Simulation summary

Q: What does HISS give for the sulfur-vacancy pair (S_N–Va_Al) in aluminium nitride (total magnetization (μB): 1 for q = -1, 0 for q = -2) (remark: this method missed its lab check)?
A: The transition level ε(−/2−) measured from the VBM is 3.00 eV and the transition level ε(−/2−) measured down from the CBM is 3.62 eV.

Task: estimate the DFT-HSE06 result for an adatom of Ca on free-standing monolayer 2H-WSe2 (remark: such values missed their lab check).
Answer: transition level ε(2+/+) measured from the VBM 0.24 eV, transition level ε(2+/+) measured down from the CBM 1.84 eV, vacuum-referenced (+2/+1) charge transition level -5.24 eV, transition level ε(+/0) measured from the VBM 1.48 eV, donor ionization energy (+/0) 0.59 eV and vacuum-referenced (+1/0) charge transition level -3.99 eV

Q: What does r2SCAN+rVV10 with HSE06 band edges give for an iron-on-bismuth substitution (Fe_Bi) in paraguanajuatite (bismuth triselenide) (remark: spin-orbit coupling matters here, and is left out; less sure for a partly filled d or f shell; this method missed its lab check)?
A: The acceptor ionization energy (0/−) is 0.61 eV and the transition level ε(0/−) measured down from the CBM is 0.20 eV.

Task: estimate the r2SCAN+rVV10 on r2SCAN geometries result for an extra rhodium atom in phosphosilicate glass with a 1:8 P-to-Si ratio (ensemble mean over amorphous models, lowest-energy site in each) (remark: not checked against measurements; the glass is a bond-switching model; inside a band).
Answer: transition level ε(3+/2+) measured from the VBM -1.03 eV

Q: What does DFT-r2SCAN give for P on O's site in β-Ga2O3 (C2/m) (on the O site with 4 Ga neighbours at a mean 2.01 Å, net spin 1 μB at charge +4 and 0 μB at charge +3) (remark: it has rearranged away from the named sites; one charge is never the lowest (negative U); the same atoms are lower as another defect; an unsure charge correction; this method missed its lab check)?
A: The transition level ε(4+/3+) measured from the VBM is 0.74 eV and the transition level ε(4+/3+) measured down from the CBM is 2.28 eV.

Task: estimate the DFT-HSE06 result for a platinum-on-boron substitution (Pt_B) in zinc-blende boron nitride (remark: not converged with the cell's size; spin-orbit coupling matters here, and is left out; less sure for a partly filled d or f shell; a charge may not be stable; the host's gap may be too narrow).
Answer: transition level ε(2−/3−) measured from the VBM 5.60 eV and transition level ε(2−/3−) measured down from the CBM 0.19 eV

Q: What does DD-RSH-CAM give for titanium at an interstitial site (Ti_i) in ordered In0.25Al0.75As (P-43m) (chemically ordered alloy) (remark: a lower state may be missing; a less sure level; less sure for a partly filled d or f shell; this method missed its lab check)?
A: The transition level ε(2+/+) measured from the VBM is 0.99 eV and the transition level ε(2+/+) measured down from the CBM is 1.27 eV.

Task: estimate the DD-RSH-CAM result for a barium-on-aluminum substitution (Ba_Al) in aluminium antimonide (remark: not converged with the cell's size; spin-orbit coupling matters here, and is left out; this method missed its lab check).
Answer: transition level ε(+/0) measured from the VBM 0.41 eV and donor ionization energy (+/0) 1.38 eV

Task: estimate the HISS result for a substitutional cobalt dopant (Co_C) in diamond (carbon) (total magnetization (μB): 0 for q = +1, 1 for q = 0) (remark: this method missed its lab check).
Answer: transition level ε(+/0) measured from the VBM 2.05 eV and donor ionization energy (+/0) 3.97 eV

Task: estimate the r2SCAN with HSE06 band edges + a polaron self-interaction correction result for a scandium-on-germanium substitution (Sc_Ge) in rutile germanium oxide (P4_2/mnm) (remark: less sure for a partly filled d or f shell; the host's gap may be too narrow; this method missed its lab check).
Answer: acceptor ionization energy (0/−) 0.65 eV and transition level ε(0/−) measured down from the CBM 3.10 eV

Task: estimate the DD-RSH-CAM result for hydrogen at an interstitial site (H_i) in ordered Ga0.5Al0.5Sb (P-4m2) (chemically ordered alloy) (remark: a lower state may be missing; spin-orbit coupling matters here, and is left out; this method missed its lab check).
Answer: transition level ε(+/−) measured from the VBM 0.47 eV and transition level ε(+/−) measured down from the CBM 0.69 eV

Q: What does DFT-HSE06 give for a tellurium–zinc divacancy (Va_Te–Va_Zn) in zinc telluride (most stable geometry for each charge state) (remark: not checked against measurements)?
A: The transition level ε(0/2−) measured from the VBM is 1.67 eV, the pressure coefficient of ε(0/-2) − EV is -108 meV/GPa and the pressure coefficient of EC − ε(0/-2) is 217 meV/GPa.

Q: What does HISS give for Pt on Si's site next to interstitial F in diamond cubic Si (Fd-3m) (net spin 1 μB at charge 0 and 0 μB at charge -1, in a metastable form at charge 0) (remark: this method missed its lab check)?
A: The acceptor ionization energy (0/−) is 0.66 eV and the transition level ε(0/−) measured down from the CBM is 0.76 eV.

Q: What does r2SCAN with HSE06 band edges give for a tungsten-on-gallium substitution (W_Ga) in ordered Ga0.75Al0.25P (P-43m) (chemically ordered alloy) (remark: spin-orbit coupling matters here, and is left out; less sure for a partly filled d or f shell)?
A: The transition level ε(+/0) measured from the VBM is 1.17 eV, the donor ionization energy (+/0) is 1.12 eV, the acceptor ionization energy (0/−) is 1.77 eV and the transition level ε(0/−) measured down from the CBM is 0.51 eV.

Q: What does DD-r2SCAN give for a mercury-on-aluminum substitution (Hg_Al) in sapphire (aluminium oxide) (total magnetization (μB): 1 for q = -2, 0 for q = -3)?
A: The transition level ε(2−/3−) measured from the VBM is 8.62 eV and the transition level ε(2−/3−) measured down from the CBM is 1.53 eV.

Task: estimate the DFT-HSE06 result for a rhenium-on-zinc substitution (Re_Zn) in ordered Mg0.25Zn0.75Se (P-43m) (chemically ordered alloy) (remark: spin-orbit coupling matters here, and is left out; less sure for a partly filled d or f shell; a charge may not be stable; the host's gap may be too narrow).
Answer: transition level ε(3+/2+) measured from the VBM 0.05 eV and transition level ε(3+/2+) measured down from the CBM 2.58 eV